First-principles data

[PBE] barium lanthanum ruthenium oxide Ba2LaRuO6 (R-3, #148): lattice constant a = 6.127 angstrom, c-axis lattice parameter = 14.81 angstrom, mass density = 6.319 g cm⁻³, average nearest-neighbor distance = 2.185 angstrom, shortest O–X distance (X in the first shell) = 1.979 angstrom, longest O–neighbour distance in the first coordination sphere = 1.979 angstrom
[PET-OMAD-S+D3(BJ) (machine-learned potential)] lead tin phosphide PbSnP2 (R3m, #160) (remark: without LO-TO splitting): highest-frequency Γ mode without LO–TO splitting = 375 cm-1
[LDA] ordered GeS0.5Se0.5 (R-3m, #166): E_form = -0.3 eV atom⁻¹
[PBE] InSe, sheet, +1% uniaxial strain along a shortest lattice vector: electron affinity = 3.9 eV
[EAM (force field)] Fe3Co2Ni (P-3m1) (remark: without LO-TO splitting): highest-frequency Γ mode without LO–TO splitting = 286 cm-1
[MACE-MPA-0 (machine-learned potential)] intermetallic Ba3La2Bi3 (P-4m2, #115) (remark: without LO-TO splitting): highest-frequency Γ mode without LO–TO splitting = 98 cm-1
[PBEsol] niobium tungsten tantalum germanide NbWTa2Ge8 (Pmmm, #47): mass density = 10.79 g cm⁻³, average nearest-neighbor distance = 2.731 angstrom, lattice constant a = 3.345 angstrom, b = 6.697 angstrom, c-axis lattice parameter = 8.380 angstrom, ⟨d⟩ from the Ta site to its 10 NNs = 2.761 angstrom
[PBEsol] intermetallic Fe3CoNi2 (Pmmm, #47), 7.5 GPa: electronic density of states near the Fermi level (within about 0.2 eV) = 0.900 states/eV per atom, electron spin polarization in an energy window around E_F = -47.13 %, largest local magnetic moment (spin contribution) = 2.566 μB
[MACE-MPA-0 (machine-learned potential)] intermetallic NiAgCu4 (R-3m, #166): E_form = 0.5 eV atom⁻¹
[CHGNet 0.3.0 (machine-learned potential)] Ti3GeS4O (P-6m2): C44 = 22.36 GPa, Hill-averaged Poisson ratio = 0.367, aggregate compressional wave velocity V_P = 5.286 km s⁻¹, shear sound speed (polycrystalline) = 2.420 km s⁻¹, Debye temperature from elastic constants = 312.9 K
[PET-OMat-S (machine-learned potential)] ordered Ba0.5Sr0.5ZrO3 (P4/mmm, #123), 8 GPa: average volume per atom = 14 Å^3/atom
[SevenNet-l3i5 (machine-learned potential)] chalcopyrite ZnGeAs2, (001)-plane biaxial strain: +4.5%: total energy per atom referenced to zero strain = 20.66 meV/atom, mean in-plane normal stress in the tension-positive convention = 3.081 GPa
[PBEsol] ZrTiSi4 (F222) (remark: doubtful: it includes the strain energy of another functional's geometry): E_form = -0.6 eV atom⁻¹
[r2SCAN] scandium ruthenium iron oxide ScRuFe2O6 (R3, #146): electronic density of states near the Fermi level (within about 0.2 eV) = 0.329 states/eV per atom, electron spin polarization in an energy window around E_F = -97.02 %, largest local magnetic moment (spin contribution) = 3.865 μB
[RPBE] intermetallic MnFePtNi (Pmm2, #25) (remark: doubtful): electronic density of states near the Fermi level (within about 0.4 eV) = 0.925 states/eV per atom, largest local magnetic moment (spin contribution) = 3.566 μB
[PBEsol] intermetallic Mn3Fe2Ni (Pmm2, #25) (remark: doubtful): electronic density of states near the Fermi level (within about 0.2 eV) = 1.088 states/eV per atom, electron spin polarization in an energy window around E_F = 22.59 %, largest local magnetic moment (spin contribution) = 1.746 μB